Computed values

## trigonal Ag2CV2 (space group P-3m1), (0001) surface
r2SCAN results
γ_surf: 1.0 J/m²

## orthorhombic CdF3In (space group Pnma), (001) surface
r2SCAN+rVV10 results
γ_surf: 0.5 J/m²

## monoclinic Al2FeOsTa2 (space group P2_1/m), (011) surface
r2SCAN results
γ_surf: 2.7 J/m²

## Na5Bi6Te12 (space group P2/m), (207) surface
r2SCAN+rVV10 results
remark: may be polar
γ_surf: 0.3 J/m²

## LiCu5Mg3Zn4Al4Se16 (space group P1), (100) surface
r2SCAN results
remark: may be polar
γ_surf: 0.5 J/m²

## trigonal As4Mg9Te6Zn3 (space group P3m1), (0001) surface
r2SCAN+rVV10 results
γ_surf: 0.7 J/m²

## monoclinic As9Cs5Cu15O40Rb10Sb (space group Cm), (150) surface
r2SCAN results
remark: may be polar
γ_surf: 0.5 J/m²

## orthorhombic BiInS6Y2 (space group Ibca), (110) surface
r2SCAN results
γ_surf: 0.5 J/m²

## monoclinic Hf2Li12Mg3N18Zr7 (space group C2/m), (010) surface
r2SCAN results
γ_surf: 2.2 J/m²

## monoclinic copper(II) chromate (CuCrO4) (space group C2/c), (111) surface
r2SCAN+U+rVV10 results
γ_surf: 0.7 J/m²

## tetragonal Al3GeP2 (space group I-4m2), (100) surface
r2SCAN results
γ_surf: 0.9 J/m²

## rhombohedral FO15Pt7Y (space group R3), (10-11) surface
r2SCAN results
γ_surf: 1.2 J/m²

## monoclinic LiO8Ta3 (space group P2_1/c), (001) surface
r2SCAN results
γ_surf: 0.9 J/m²

## cubic Hf6NZn6 (space group Fd-3m), (110) surface
r2SCAN results
γ_surf: 2.0 J/m²

## orthorhombic InLaN2 (space group Pnma), (100) surface
r2SCAN results
γ_surf: 1.3 J/m²

## orthorhombic B3CSc2 (space group Imm2), (110) surface
r2SCAN results
γ_surf: 1.9 J/m²

## CoNiB2 (space group Amm2), (110) surface
r2SCAN results
γ_surf: 1.9 J/m²

## orthorhombic CrN3W2 (space group Cmcm), (001) surface
r2SCAN results
γ_surf: 1.9 J/m²

## trigonal plutonium disulfide (PuS2) (space group P-3m1), (0001) surface
r2SCAN+rVV10 results
γ_surf: 0.1 J/m²

## rhombohedral Rh2TeZn (space group R-3m), (10-17) surface
r2SCAN results
γ_surf: 0.9 J/m²

## Os2Ir7B (space group P-6m2), (0001) surface
r2SCAN results
γ_surf: 2.2 J/m²

## orthorhombic Br6RuSc4 (space group Pbam), (010) surface
r2SCAN+rVV10 results
γ_surf: 0.2 J/m²

## monoclinic H2O8Si2Sr5 (space group P2_1/c), (100) surface
r2SCAN results
γ_surf: 0.8 J/m²

## orthorhombic AlO5Sr2Y (space group Imma), (101) surface
r2SCAN results
remark: perhaps lowered by a distortion
γ_surf: 1.2 J/m²